DFT results

MgTaMoO<sub>6</sub> (space group P4<sub>2</sub>nm) / r²SCAN+U / Curie temperature 3.7 K / mean field temperature 5.4 K / Curie Weiss temperature 5.4 K / magnon bandwidth 7.2 meV / spin wave stiffness 12 meV Å² / exchange stiffness 0.05 pJ/m
CaMgF<sub>4</sub> (space group Cmc2<sub>1</sub>) / r2SCAN / theoretical band gap 7.65 eV
Eu<sub>2</sub>Co<sub>3</sub>O<sub>8</sub> (space group C2/m) / r²SCAN+U / energy above hull 70 meV/atom / density 6.81 g/cm³
BaSrSi<sub>2</sub> (space group Amm2) / r2SCAN / elastic constant (C11) 87.0 GPa / elastic constant (C12) 21.7 GPa / elastic constant (C13) 17.5 GPa / elastic constant (C22) 81.6 GPa / elastic constant (C23) 29.2 GPa / elastic constant (C33) 58.0 GPa
YScRhPd (space group F-43m) / r2SCAN / absorption of a small sphere in water (400 to 700 nm) 26 μm²/μm³ / absorption of a small sphere in water (700 to 1350 nm) 7.0 μm²/μm³
Ag<sub>4</sub>Al<sub>5</sub> (space group C2/m) / r2SCAN / reflectance (450 nm) 70 % / reflectance (550 nm) 78 % / reflectance (633 nm) 81 % / reflectance (650 nm) 82 %
ω-Hf / r2SCAN / mean interband ε2 from 800 to 2500 nm 38
Mg<sub>3</sub>BiSb (space group P2<sub>1</sub>/m) / r²SCAN+rVV10 / mean electron effective mass 0.32 electron masses
Pt<sub>8</sub>Cu<sub>2</sub>Al (space group C2/m) / r2SCAN / quadrupole coupling size (Al) 2.52 MHz / highest NQR line (Al) 0.747 MHz
Y<sub>2</sub>PdSn<sub>6</sub> (space group Cmmm) / r2SCAN / absorption of a small sphere in water (400 to 700 nm) 15 μm²/μm³ / absorption of a small sphere in water (700 to 1350 nm) 4.1 μm²/μm³
Sr<sub>3</sub>Ir<sub>2</sub>In<sub>3</sub> (space group Cmcm) / r2SCAN / wavelength (dip in reflectance) 650 nm / reflectance (dip in reflectance) 49 %
Ca<sub>5</sub>LaMg<sub>4</sub> (space group P4/mmm) / r2SCAN / elastic constant (C11) 35.5 GPa / elastic constant (C12) 18.5 GPa / elastic constant (C13) 20.0 GPa / elastic constant (C33) 32.7 GPa / elastic constant (C44) 24.3 GPa / elastic constant (C66) 24.6 GPa